First-principles data

| Compound | System | Functional | Remark | Result |
|---|---|---|---|---|
| SiO2(101) (α-cristobalite, 4.9 single silanols/nm²) | band of the bend of CH bonded to two C and Hf (the 5th highest in wavenumber of 6 such; 2 modes per cell) at the reacting site before the step O-Hf(C5H5)(NMe2)(OH)* + H2O → O-Hf(C5H5)(OH)2* + HNMe2 (earlier: HfCp(NMe2)3 binds at O-H and loses NMe2 as HNMe2, then H2O replaces the grafted group's NMe2 with OH, releasing HNMe2), supercell cross-section 1.6 nm² | r2SCAN+rVV10 | such values missed their lab check in r2SCAN+rVV10 | lower end of the band's harmonic frequency range 907 cm⁻¹; maximum harmonic wavenumber among the band's modes 925 cm⁻¹ |
| 2×1-reconstructed (100) face of silicon with each row consisting of identically oriented NH2–Si–Si–H dimers | band of the rock of CH3 bonded to N (mixed with the rock of CH3 bonded to C; the lower in wavenumber of 2 such; 6 modes per cell) at the reacting site after the step N-H* + Hf(NEtMe)4 → N-Hf(NEtMe)3* + HNEtMe, supercell cross-section 1.2 nm² | r2SCAN+rVV10 | the product may have lower forms | lower end of the band's harmonic frequency range 1091 cm⁻¹; maximum harmonic wavenumber among the band's modes 1130 cm⁻¹ |
| hydroxylated (-111) surface of monoclinic HfO2 with 2.3 terminal OH/nm² and 2.3 bridging OH/nm² | band of the symmetric Hf-O stretch of OH bonded to two Hf (mixed with the symmetric Hf-O stretch of O bonded to two Hf; 3 modes per cell) at the reacting site before the step (O)2HfCl2* + H2O → (O)2HfCl(OH)* + HCl (earlier: HfCl4 binds at O-H and loses Cl as HCl, then the grafted group loses Cl as HCl to another O-H), supercell cross-section 1.3 nm² | r2SCAN+rVV10 | such values missed their lab check in r2SCAN+rVV10; less sure, as it couples to atoms that were held | lower end of the band's harmonic frequency range 475 cm⁻¹; maximum harmonic wavenumber among the band's modes 484 cm⁻¹; harmonic vibrational wavenumber for light polarised along the surface normal 484 cm⁻¹; harmonic vibrational frequency (E ∥ surface) 475 cm⁻¹ |
| clean Mo(110) surface | band of the bend of CH bonded to two C and two Mo (mixed with the C-C stretch of CH bonded to two C and two Mo; the 5th highest in wavenumber of 7 such; 2 modes per cell) at the reacting site after the step RuCp2 → Ru(C5H5)* + C5H5*, supercell cross-section 1.1 nm² | r2SCAN+rVV10 | such values missed their lab check in r2SCAN+rVV10; the product may have lower forms | lower end of the band's harmonic frequency range 919 cm⁻¹; maximum harmonic wavenumber among the band's modes 937 cm⁻¹ |
| hydroxylated α-Al2O3(0001) surface with 15.3 bridging OH groups per nm² | band of the bend of OH bonded to two Al and Ru (the 3rd highest in wavenumber of 3 such; 2 modes per cell) at the reacting site after the step O-H* + Ru(EtCp)2 → O-Ru(EtCp)* + EtCpH, supercell cross-section 1.4 nm² | r2SCAN+rVV10 | such values missed their lab check in r2SCAN+rVV10; the product may have lower forms | lower end of the band's harmonic frequency range 890 cm⁻¹; maximum harmonic wavenumber among the band's modes 900 cm⁻¹; harmonic vibrational wavenumber for light polarised along the surface normal 896 cm⁻¹; harmonic vibrational frequency (E ∥ surface) 890 cm⁻¹ |
| β-Si3N4(0001) with 6.0 NH2 and 6.0 NH per nm² | band of the scissor of NH2 bonded to Hf (2 modes per cell) at the reacting site after the step N-Hf(NH2)(NEtMe)2* + NH3 → N-Hf(NH2)2(NEtMe)* + HNEtMe (earlier: Hf(NEtMe)4 binds at N-H and loses NEtMe as HNEtMe, then NH3 replaces the grafted group's NEtMe with NH2, releasing HNEtMe), 1.5 nm² cell | r2SCAN+rVV10 | such values missed their lab check in r2SCAN+rVV10; the product may have lower forms | lower end of the band's harmonic frequency range 1527 cm⁻¹; maximum harmonic wavenumber among the band's modes 1540 cm⁻¹; harmonic vibrational wavenumber for light polarised along the surface normal 1530 cm⁻¹; harmonic vibrational frequency (E ∥ surface) 1536 cm⁻¹ |
| clean Rh(111) surface | band of the symmetric C-H stretch of CH3 bonded to Si (3 modes per cell) at the reacting site after the step SiMe3(NMe2) → SiMe3* + NMe2*, supercell cross-section 1.0 nm² | r2SCAN+rVV10 | such values missed their lab check in r2SCAN+rVV10; the product may have lower forms | lower end of the band's harmonic frequency range 2959 cm⁻¹; maximum harmonic wavenumber among the band's modes 2981 cm⁻¹ |
| AlN(10-10), with one OH on each top Al and one H on each top N | band of the antisymmetric C-H stretch of CH3 bonded to N (the higher in wavenumber of 2 such; 5 modes per cell) at the reacting site after the step O-H* + Hf(NMe2)4 → O-Hf(NMe2)3* + HNMe2, 0.9 nm² cell | r2SCAN+rVV10 | noisy force constants; the product may have lower forms | lower end of the band's harmonic frequency range 3030 cm⁻¹; maximum harmonic wavenumber among the band's modes 3072 cm⁻¹; harmonic vibrational wavenumber for light polarised along the surface normal 3032 cm⁻¹; harmonic vibrational frequency (E ∥ surface) 3056 cm⁻¹ |
| bare Ru(0001) | band of the rock of CH3 bonded to N (mixed with the antisymmetric N-C stretch of CH3 bonded to N; the 3rd highest in wavenumber of 3 such; 2 modes per cell) at the reacting site before the step NMe2* → NMe* + CH3* (earlier: NMe2 is adsorbed alone), 1.0 nm² cell | r2SCAN+rVV10 | such values missed their lab check in r2SCAN+rVV10 | lower end of the band's harmonic frequency range 1039 cm⁻¹; maximum harmonic wavenumber among the band's modes 1063 cm⁻¹ |
| Si0.5Ge0.5(100) with OH on the Si atom and H on the Ge atom of every dimer, alternating sides along the row | band of the bend of GeH bonded to three Si (2 modes per cell) at the reacting site after the step O-H* + SiMe3(NMe2) → O-SiMe3* + HNMe2, supercell cross-section 1.2 nm² | r2SCAN+rVV10 | one random arrangement of the alloy; the product may have lower forms | lower end of the band's harmonic frequency range 536 cm⁻¹; maximum harmonic wavenumber among the band's modes 566 cm⁻¹ |
| hydroxylated m-ZrO2(001) with 7.5 bridging OH/nm² | band of the antisymmetric deformation of CH3 bonded to Si (6 modes per cell) at the reacting site after the step O-H* + SiMe3(NMe2) → O-SiMe3* + HNMe2, supercell cross-section 1.1 nm² | r2SCAN+rVV10 | such values missed their lab check in r2SCAN+rVV10; the product may have lower forms | lower end of the band's harmonic frequency range 1432 cm⁻¹; maximum harmonic wavenumber among the band's modes 1464 cm⁻¹; harmonic vibrational wavenumber for light polarised along the surface normal 1459 cm⁻¹; harmonic vibrational frequency (E ∥ surface) 1450 cm⁻¹ |
| GaAs(110), with one OH on each top Ga and one H on each top As | band of the Ga-O stretch of OH bonded to Ga (5 modes per cell) at the reacting site before the step O-H* + MoO2Cl2 → O-MoO2Cl* + HCl, 1.4 nm² cell | r2SCAN+rVV10 | - | lower end of the band's harmonic frequency range 618 cm⁻¹; maximum harmonic wavenumber among the band's modes 630 cm⁻¹ |
| clean Al(111) surface | band of the Al-Cl stretch of Cl bonded to Al and Mo (mixed with the motion of the slab's own bonds; the lower in wavenumber of 2 such; 2 modes per cell) at the reacting site after the step MoCl4* → MoCl3* + Cl* (earlier: MoCl5 dissociates at its bond to Cl), supercell cross-section 1.1 nm² | r2SCAN+rVV10 | such values missed their lab check in r2SCAN+rVV10; the product may have lower forms | lower end of the band's harmonic frequency range 366 cm⁻¹; maximum harmonic wavenumber among the band's modes 371 cm⁻¹ |
| bare Ta(110) | band of the skeletal bend at CH bonded to two C and Ru (mixed with the skeletal bend at Ru bonded to five C and four Ta; bend of CH bonded to two C and Ru; the higher in wavenumber of 2 such; 2 modes per cell) at the reacting site after the step RuCp2 → Ru(C5H5)* + C5H5*, 1.2 nm² cell | r2SCAN+rVV10 | such values missed their lab check in r2SCAN+rVV10; the product may have lower forms | lower end of the band's harmonic frequency range 836 cm⁻¹; maximum harmonic wavenumber among the band's modes 841 cm⁻¹ |
| amorphous InGaZnO4 with 6.9 OH/nm² | band of the rock of CH3 bonded to Al (the lower in wavenumber of 2 such; 2 modes per cell) at the reacting site after the step O-H* + AlMe3 → O-AlMe2* + CH4, supercell cross-section 1.2 nm² | r2SCAN+rVV10 | such values missed their lab check in r2SCAN+rVV10; one small patch, and a learned potential made the glass; the product may have lower forms | lower end of the band's harmonic frequency range 581 cm⁻¹; maximum harmonic wavenumber among the band's modes 609 cm⁻¹; harmonic vibrational wavenumber for light polarised along the surface normal 609 cm⁻¹; harmonic vibrational frequency (E ∥ surface) 599 cm⁻¹ |